According to DFT-r2SCAN, Cd8O2Se5S in P1 has a formation energy of -0.84 eV/atom.
At the DFT-PBEsol level, the (11-20) surface of SnHgS2 in P-3m1 (3.6 Å film) shows an electron affinity (EA) of 3.85 eV.
At the MS-B86bl level, V_{Se}^{0} (site 3 of 6) in NbMo3Se6Te2 in P3m1 (periodic cell with 36 atoms) shows a mean density of states in a window of roughly ±0.4 eV centred on E_F of 0.319 states/eV per atom.
According to r2SCAN+D3(BJ), CrB-type YGe(110) surface (film thickness 7.9 Å) has a surface energy γ of 1.85 J m-2.
At the HSE06+D3 level, an atomically thin sheet of ZrSnSSe3 in Pm (1L nanosheet) shows a computed VBM–CBM gap of 1.44 eV.
At the HSE12s level, V_{La}^{0} (next to 1 La, 12 Pt and 3 Zn) in intermetallic La3Pt8Zn in Cm (periodic cell with 36 atoms) shows a mean density of states in a window of roughly ±0.4 eV centred on E_F of 0.405 states/eV per atom.
According to SevenNet-0 (machine-learned potential), Ga_{Al} in intermetallic WFe2Al in P4/mmm (substituted fraction x = 1/8) has a substitutional energy of 0.57 eV.
At the DFT-PBEsol level, S_{B} in tantalum boride Ta3B2 in P4/mbm (substituted fraction x = 1/12) shows a substitutional energy of 0.58 eV.
At the DFT-HSE06 level, a slab cut parallel to the (100) plane of intermetallic Nb8V2Mo (roughly 8 angstroms thick, using the ordered phase's crystallographic axes, outermost vanadium atoms replaced by tantalum) shows a computed VBM–CBM gap of 0.00 eV.
At the rev-vdW-DF2 level, SrHSBr(11-20) surface in P63mc (film thickness 7.0 Å) shows an electron affinity (EA) of 2.41 eV.
At the DFT-PBEsol level, the (110) surface of Fe4Ge in I4/m (13.1 Å film) shows a magnetic moment of 1.75 μ_B/atom.
According to DFT-r2SCAN, Bi substituting for Sn in SnTiO3 in Pm (1 in 6) has a substitutional energy of 0.99 eV.
According to DFT-r2SCAN, Te_{Pt}^{0} in a sheet of PtTeCl2 (periodic cell with 32 atoms) has a height difference Δz between the highest and lowest atoms of 6.822 angstrom, an average outward breathing displacement of the defect's nearest neighbours of 0.344 angstrom and a greatest distance moved by any host atom of 0.723 angstrom.
At the DFT-r2SCAN level, In_{Pt} (site 2 of 2) in tin platinum sulfide SnPt4S10 in P-1 (substituted fraction x = 1/8) (remark: doubtful: it includes the strain energy of another functional's geometry) shows a substitutional energy of 0.60 eV.
According to HSEsol, Y3Ir2NiAl3 in P-62m has a mean density of states in a window of roughly ±0.2 eV centred on E_F of 0.475 states/eV per atom.
At the DFT-HSE06 level, Cd_{Zn} in copper zinc tin oxide Cu2ZnSnO4 in C2/m (substituted fraction x = 1/4) shows a computed largest energy gap near the Fermi level of 1.735 eV and a computed energy gap between occupied and unoccupied states of 1.735 eV.